Calculated properties

bare W(110) surface, reaction [C2H5O]* + Hf(NEtMe)4 → NEtMe* + [C2H5O]Hf(NEtMe)3 (Hf(NEtMe)4 = tetrakis(ethylmethylamido)hafnium) at a full inhibitor layer of ethanol (bound by EtOH → C2H5O* + ½ H2; 6.7 per nm²), 10 Pa gas pressure, 1.48 nm² cell | transition-state theory on optB88-vdW//r2SCAN+rVV10 (remark: not checked against measurements; a structure isn't fully relaxed; an inhibitor lifts off the surface, over an unknown barrier; from a constrained structure, not a true saddle; the final products' energy is unknown; with estimated vibrations) | log10 of the net rate per site in s⁻¹ at 150 °C, ignoring competing reactions: -54.0 | log10 of the net rate per site in s⁻¹ at 250 °C, ignoring competing reactions: -45.1 | log10 of the net rate per site in s⁻¹ at 350 °C, ignoring competing reactions: -39.0
O-site Cl dopant in low-density a-InGaZnO$_4$ (5.53 g/cc), O site with Ga–O = 1.86 Å, Zn–O = 1.96 Å and In–O = 2.11 Å before defect formation | HSE06 (relaxed in HSE06) (remark: a learned potential made the glass; not checked against measurements; one site in one model) | charge-state transition level (+1/-1) under the CBM: -0.21 eV
the gas-phase reaction TaCl5 → TaCl4 + Cl | r2SCAN-D4//PBE0-D3(BJ) | bond dissociation enthalpy at 298 K: 364.2 kJ mol⁻¹
Gd/Nb-codoped HfO$_2$ in the antipolar Pbca phase, 3.12 cation% Gd and 3.12 cation% Nb, fully relaxed, single Hf$_{30}$GdNbO$_{64}$ SQS | r2SCAN+rVV10 | V/N$_{cation}$: 33.02 Å3
amorphous Ta2O5 with 4.7 OH per nm², reaction C4H12NOSi* + H2O → C4H13NOSi + OH* at a full inhibitor layer of bis(dimethylamino)dimethylsilane (bound by SiMe2(NMe2)2 + H* → SiC4H12N* + C2H7N; 3.1 per nm²), 1.27 nm² cell | ωB97M-V//r2SCAN+rVV10 (remark: r2SCAN+rVV10 missed its lab check on layers' densities and losses; one patch of a glass that a learned potential made; the slab has a lower form) | reaction energy to the adsorbed products, relative to the separated reactants: 0.71 eV | overall reaction energy, separated reactants to separated products: 1.40 eV | reaction energy for desorption of the gaseous product: 0.69 eV
amorphous In-Zn-O with In:Zn = 1:5, In atom (bonded to 6 O; to 5 O without the defect; 3.56 Å from the defect) at an O vacancy holding two H (charge 0; as two H on metals; the missing O was bonded to 1 In and 3 Zn; nearest metals Zn at 2.0 Å, Zn at 2.1 Å, In at 2.4 Å, Zn at 2.6 Å and Zn at 2.6 Å) | r2SCAN meta-GGA (remark: such values missed their lab check, which had only other elements; a learned potential made the glass) | quadrupole coupling constant C_Q of ¹¹⁵In: 224 MHz | EFG asymmetry parameter η: 0.64
gas-phase dissociative electron attachment e⁻ + AlH(OMe)2 → AlH(OMe)⁻ + OCH3 | PBE0-D3(BJ)//ωB97X-D3(BJ) (remark: not checked against measurements) | thermodynamic energy threshold E$_{thr}$ at 0 K: 3.55 eV
a-In$_2$O$_3$, O atom (bonded to 3 In; 3.10 Å from the defect) (the lower in coupling of 2 such) at an O vacancy holding one H (charge +1; as H on metal; the missing O was bonded to 3 In; nearest metals In at 2.1 Å, In at 2.3 Å, In at 3.1 Å, In at 3.7 Å and In at 3.9 Å) | HSE06 on r2SCAN geometries (remark: such values missed their lab check; a learned potential made the glass; includes a lasting rearrangement of the glass) | ¹⁷O NMR quadrupolar coupling parameter C_Q: -4.78 MHz
gas-phase reaction BiH2(NEt2) → BiH2(NHEt) + C2H4 | r2SCAN-D4//PBE0-D3(BJ) (remark: not checked against measurements) | enthalpy change of the reaction at 298 K: 76.1 kJ mol⁻¹
beta-Si3N4 [P63/m], C on Si's site next to O on N's site, charge 0, spin 1/2, on the N site with 3 Si at a mean 1.73 Å, about Cs symmetry, nucleus: Si with 4 N at 1.72 to 1.77 Å, 2.79 Å from the atom with the most spin, mean of 2 alike | r2SCAN on HSE06 geometries (remark: the isotropic part lacks core polarization) | ²⁹Si isotropic hyperfine coupling constant: -4.42 MHz | ²⁹Si anisotropic hyperfine parameter b (with A∥ = a + 2b): -1.28 MHz
Si(111), with one OH on each top Si atom, reaction O-H* + HfCl4 → O-HfCl3* + HCl (first ligand exchange), 1.15 nm² slab cell | r2SCAN+rVV10 (remark: the saddle covers only part of the step) | ZPE(TS) − ZPE(adsorbed state): -0.02 eV | ZPE(TS) − ZPE(separated reactants): 0.03 eV
gas-phase dissociation ZnMe2(NH3) → ZnMe(NH3) + CH3 | PBE0-D3(BJ)//ωB97X-D3(BJ) (remark: not checked against measurements) | BDE(0 K): 3.06 eV
uncharged aqueous species [MoO(H$_2$O$_2$)(O$_2$)$_2$(H$_2$O)], roughly pentagonal bipyramidal, singlet, ligand bound by 4 O and 1 OH, protonated at O and coordinated O; ligand, in any protonation state: peroxide | B3LYP-D4/C-PCM with no outer waters | maximum harmonic frequency ω$_{max}$: 3734 1/cm
amorphous In-Ga-O with In:Ga = 3:1, O atom (bonded to 3 In; 2.81 Å from the defect) at interstitial H (charge +1; as a hydroxyl; nearest metals In at 2.5 Å, In at 2.7 Å, In at 2.7 Å, In at 2.9 Å and In at 3.0 Å) | r2SCAN meta-GGA (remark: such values missed their lab check; a learned potential made the glass; includes a lasting rearrangement of the glass; the sign means little, as η is near 1) | ¹⁷O NMR quadrupolar coupling parameter C_Q: -4.06 MHz | EFG asymmetry parameter η: 0.98
gas-phase reaction Ru(CO)$_2$(PH$_3$)⁻ → Ru(CO)$_2$⁻ + PH$_3$ | ωB97M-V//ωB97X-D3(BJ) (remark: not checked against measurements) | dissociation energy D_0: 1.26 eV
two-atom system of uncharged Ba and Pb in free space, collision treated classically, repulsive wall only, lowest state found, as a function of relative translational energy | scalar-relativistic CCSD(T) (remark: not checked against measurements) | cross section for momentum transfer at an energy of 100 eV: 6.56 Å² | cross section for momentum transfer at an energy of 300 eV: 4.16 Å²
the gas-phase dissociative ionization e⁻ + TiCpF3 → TiCpF2⁺ + F + 2 e⁻ | r2SCAN-D4//ωB97X-D3(BJ) (remark: not checked against measurements) | thermodynamic energy threshold E$_{thr}$ at 0 K: 13.14 eV
Si$_4$O$_5$N$_2$ (amorphous), one NO molecule, at rest in the lowest-energy site of one cell, centered 2.94 Å from the nearest atom of the pristine glass, shortest contact N–O 2.77 Å | r2SCAN+rVV10 (remark: a learned potential made the glass; the search can miss sites where the gas takes an electron or reacts) | highest harmonic normal-mode frequency of the gas species with the glass network fixed: 1970 1/cm | harmonic wavenumber ν̃ of the 2nd highest guest mode in a rigid glass matrix: 170 1/cm | harmonic wavenumber ν̃ of the 3rd highest guest mode in a rigid glass matrix: 120 1/cm | 4th highest harmonic frequency from the guest-only partial Hessian: 90 1/cm | 5th highest harmonic frequency from the guest-only partial Hessian: 80 1/cm | 6th highest harmonic frequency from the guest-only partial Hessian: 60 1/cm
Ca-Si co-doped wurtzite Al$_{0.67}$Sc$_{0.33}$N with 8.33% Ca and 8.33% Si on the cation sites, zero pressure, one Al$_{24}$Sc$_{16}$Si$_4$Ca$_4$N$_{48}$ SQS, single-domain state | r2SCAN meta-GGA (remark: the same calculation in r2SCAN+rVV10 missed its lab check) | d33: 21.4 pm/V | d31: -7.9 pm/V | d15: -2.7 pm/V | d33,f piezo coefficient of a clamped thin film (c-axis direction): 11.54 pm/V
RhCp adsorbed on Rh(211) | rev-vdW-DF2 | Bader charge on the adsorbate (net): -0.05 e | adsorption-induced work function shift Δφ for a surface area of 1.07 nm² per adsorbate: -0.79 eV | highest harmonic wavenumber of the adsorbate: 3113 1/cm
diamond (C), interstitial fluorine, charge state +1, free-carrier scattering neglected, defect concentration 1 × 10²⁰ cm⁻³, T = 300 K, RTA | r2SCAN + T-matrix and Boltzmann transport (remark: this method missed its lab check on dopants that give free carriers; rough, as an atom is too loosely held to be harmonic) | frequency at which the cumulative κ$_L$ reaches 50% of its total: 7.4 THz | phonon mean free path at 50% cumulative thermal conductivity: 860 nm
CdTiO$_3$ in its perovskite form, stress-free, space group Pna21, pseudocubic axes a ≤ b ≤ c | GGA-PBEsol (remark: not checked against measurements) | mean bridging-anion bond angle between neighbouring octahedra: 148.5 degrees | max. cell-angle deviation from 90°: 1.4 degrees
gaseous GaH2Me, name: dihydrido(methyl)gallium | ωB97M-V//ωB97X-D3(BJ) | IP_vert: 10.40 eV
Zn-Ti co-doped wurtzite AlN with 16.7% Zn and 16.7% Ti on the cation sites, (0001) epitaxial film, 0% biaxial strain, alloy modeled by one Al$_{32}$Zn$_8$Ti$_8$N$_{48}$ SQS | DFT-LDA (remark: the same calculation in HSE06 missed its lab check) | calculated band gap (counting any defect levels): 1.32 eV